First-principles data

According to DFT (r2SCAN), Mg on Al's site next to N on O's site in rhombohedral LaAlO3 in R-3c (charge +2, C1 symmetry, local vibrational mode: the highest of 2 found about its light atoms) (remark: its lab check passed, but had no case like this) has a harmonic vibrational wavenumber of 913 cm^-1 and a ν̃_harm (¹⁴N → ¹⁵N at the defect's N) of 903 cm^-1.
At the HISS level, a missing oxygen atom in wurtzite BeO (net spin 0 μB at charge 0 and 1 μB at charge -1) (remark: one charge is never the lowest (negative U); this method missed its lab check) shows an acceptor level (0/-) above Ev of 9.38 eV and an acceptor level (0/-) below Ec of 1.46 eV.
According to HSE06-D3(BJ)//r2SCAN+rVV10 with a ωB97M-V cluster correction, the reaction Sn-O-H* + SiH(NMe2)3 → Sn-O-SiH(NMe2)2* + HNMe2 (next cycle's ligand exchange; following O-H* + SnCl4 → O-SnCl3* + HCl and then O-SnCl3* + H2O → O-SnCl2(OH)* + HCl and then O-SnCl2(OH)* + H2O → O-SnCl(OH)2* + HCl and then O-SnCl(OH)2* + H2O → O-Sn(OH)3* + HCl; the grafted Sn is bonded to one O and one OH of the surface) on α-cristobalite SiO2(101) with 4.9 single silanols per nm² (1.63 nm² cell) (remark: r2SCAN+rVV10 missed its lab check on barriers; a lower path may exist; the barrier may be largely the molecule's release from another site; the starting surface has a lower form) has an Ea (from the adsorbed state) of 0.49 eV, an E(TS) − E(separated reactants) of -0.63 eV, an Ea,rev (from adsorbed products) of 1.44 eV and an effective barrier with desorption included (largest climb from any state to a later one along the reaction path) of 0.73 eV.
According to r2SCAN with half a core hole, an O atom (of a hydroxyl; neighbours In at 2.12 Å (which has 5 O), In at 2.21 Å (6 O); H at 0.993 Å; 0.99 Å from the defect) at interstitial H (charge +1; as a hydroxyl; nearest metals In at 2.6 Å, In at 2.7 Å, In at 2.8 Å, In at 2.9 Å and In at 3.1 Å) in amorphous In-Zn oxide (In:Zn = 5:1) (1 eV broadening, energy scale calibrated to ZnO's measured peak) (remark: not checked against measurements; a learned potential made the glass) has an O K-edge absorption intensity at the top of peak 1 of 3 (as a cross section) of 0.70 Mb, a σ_peak (O K-edge, 2nd of 3 peaks) of 1.44 Mb and a σ_abs at the 3rd of 3 O K-edge peaks of 0.43 Mb.